formula  space group  theory  result  measured
rhombohedral BiInSe3  R-3m  r2SCAN+rVV10  crystal density 6.85 g/cm³; signed distance to the hull of all other phases (positive above) 16 meV/atom; cohesive energy 3.20 eV atom⁻¹  -
monoclinic CsCuBr4  P2_1/c  r2SCAN+rVV10  crystal density 4.24 g/cm³; cohesive energy 2.68 eV atom⁻¹  -
tetragonal BaIrN  P4_2/mmc  r2SCAN+D3  crystal density 9.29 g/cm³; signed distance to the hull of all other phases (positive above) -105 meV/atom; total density of states (TDOS) at E_F 0.33 per eV per atom  -
hexagonal KB3N3F  P-6  DFT (r2SCAN)  crystal density 2.11 g/cm³; signed distance to the hull of all other phases (positive above) 66 meV/atom; cohesive energy 6.03 eV atom⁻¹  -
tetragonal Pt2CuIn  P4/mmm  DFT (r2SCAN)  crystal density 15.31 g/cm³; cohesive energy 4.84 eV atom⁻¹; total density of states (TDOS) at E_F 0.255 per eV per atom  -
orthorhombic KBaScF6  Imm2  DFT (r2SCAN)  crystal density 3.95 g/cm³; signed distance to the hull of all other phases (positive above) 110 meV/atom; cohesive energy 5.26 eV atom⁻¹  -
rhombohedral Mg4Ti4C3O5  R-3m  DFT (r2SCAN)  crystal density 4.30 g/cm³; signed distance to the hull of all other phases (positive above) 23 meV/atom; cohesive energy 6.13 eV atom⁻¹; total density of states (TDOS) at E_F 0.14 per eV per atom  -
rhombohedral AlSeCl7  R3m  r2SCAN+D4  crystal density 2.13 g/cm³; signed distance to the hull of all other phases (positive above) 19 meV/atom  -
BaLaIn2  Pmmn  DFT (PBE)  crystal density 5.64 g/cm³; signed distance to the hull of all other phases (positive above) 61 meV/atom; cohesive energy 3.11 eV atom⁻¹; total density of states (TDOS) at E_F 1.09 per eV per atom  -
tetragonal AgAlSnSe4  I-4  DFT (r2SCAN)  crystal density 4.94 g/cm³; signed distance to the hull of all other phases (positive above) 7 meV/atom; cohesive energy 3.43 eV atom⁻¹  -
YAcNb2O8  I-4  r2SCAN+rVV10  crystal density 6.39 g/cm³; cohesive energy 7.17 eV atom⁻¹  -
orthorhombic Sr2Rh2Ir3B4  F222  DFT (r2SCAN)  crystal density 10.46 g/cm³; cohesive energy 6.13 eV atom⁻¹; total density of states (TDOS) at E_F 0.423 per eV per atom  -
Y3Sc2Ga3O12 garnet  -  DFT (r2SCAN)  crystal density 5.18 g/cm³; signed distance to the hull of all other phases (positive above) -23 meV/atom; cohesive energy 6.41 eV atom⁻¹  density = 5.2 g/cm³ (garnet)
cubic K2SnCl6  Fm-3m  r2SCAN+rVV10  crystal density 2.82 g/cm³; signed distance to the hull of all other phases (positive above) 6 meV/atom; cohesive energy 3.25 eV atom⁻¹  density = 2.71 g/cm³ (cubic)
hexagonal KSr5Pt6  P-6m2  r2SCAN+rVV10  crystal density 8.36 g/cm³; cohesive energy 4.65 eV atom⁻¹; total density of states (TDOS) at E_F 0.294 per eV per atom  -
hexagonal NaTaO2  P-6m2  DFT (r2SCAN)  crystal density 9.00 g/cm³; signed distance to the hull of all other phases (positive above) 31 meV/atom; cohesive energy 6.11 eV atom⁻¹  -